First-principles data

- Ba2ZrTiO6 in P4/mmm, -1.5% biaxial strain in the (110) plane: PBE (remark: doubtful) directional harmonic mean hole mass ⟨1/mh*⟩⁻¹ 1.344 m₀
- ordered Ge0.5Si0.5O2 in #150, +2% equibiaxial strain in (0001): PBEsol (remark: doubtful) directional harmonic mean hole mass ⟨1/mh*⟩⁻¹ 2.159 m₀
- WMoTe4 in P-6m2, +3% biaxial strain in the (0001) plane, other dimensions held: LDA directional harmonic mean hole mass ⟨1/mh*⟩⁻¹ 1.176 m₀
- β-tridymite SiO2 in P63/mmc, +2.4% biaxial strain in the (0001) plane, other dimensions held: AM05 (remark: doubtful) directional harmonic mean hole mass ⟨1/mh*⟩⁻¹ 1.481 m₀
- W2Mo2S5Se3, nanosheet, uniaxial strain of +2.4% in the sheet plane, transverse to the shortest primitive vector: PBEsol (remark: doubtful) directional harmonic mean hole mass ⟨1/mh*⟩⁻¹ 0.511 m₀
- Y4AlGaN6 in #8: r2SCAN (remark: doubtful) directional harmonic mean hole mass ⟨1/mh*⟩⁻¹ 2.676 m₀
- Na2CdSnS4 in #121: vdW-DF-cx directional harmonic mean hole mass ⟨1/mh*⟩⁻¹ 0.817 m₀
- Cs2Li2SiO4 in #2: PBE (remark: doubtful) directional harmonic mean hole mass ⟨1/mh*⟩⁻¹ 4.211 m₀
- GeSnO3 in #38: PBE directional harmonic mean hole mass ⟨1/mh*⟩⁻¹ 1.775 m₀
- ordered Hf0.75Zr0.25O2 in #111, +1% equibiaxial strain in (001): GLLB-SC (remark: doubtful) directional harmonic mean hole mass ⟨1/mh*⟩⁻¹ 1.951 m₀
- ScTaCl8 in P2, +2.25% shear strain between [010] and [100]: PBE+D3(BJ) (remark: doubtful) directional harmonic mean hole mass ⟨1/mh*⟩⁻¹ 2.163 m₀
- palmierite-type Sr3V2O8: WC (remark: doubtful) directional harmonic mean hole mass ⟨1/mh*⟩⁻¹ 1.991 m₀
- GaAlP2 in P-4m2, -2.4% biaxial strain in the (100) plane, other dimensions held: r2SCAN+D3(BJ) directional harmonic mean hole mass ⟨1/mh*⟩⁻¹ 0.304 m₀
- Pb2BiNbO6 in #25: PBEsol (remark: doubtful) directional harmonic mean hole mass ⟨1/mh*⟩⁻¹ 1.493 m₀
- ordered Na0.5Li0.5S in #156, +1% equibiaxial strain in (0001): PBEsol (remark: doubtful: the differences between the cells may be largely numerical noise or rounding) directional harmonic mean hole mass ⟨1/mh*⟩⁻¹ 1.309 m₀
- anatase HfO2, -0.5% equibiaxial strain in (001): LDA (remark: doubtful) directional harmonic mean hole mass ⟨1/mh*⟩⁻¹ 1.115 m₀